Formula, Symmetry, Functional, Mean atomic volume [A^3/atom]
ordered CdTe0.8Se0.2, "I-4, No. 82", r2SCAN+rVV10, 33.2
Y3Au4Al7, "Immm, No. 71", r2SCAN meta-GGA, 19.3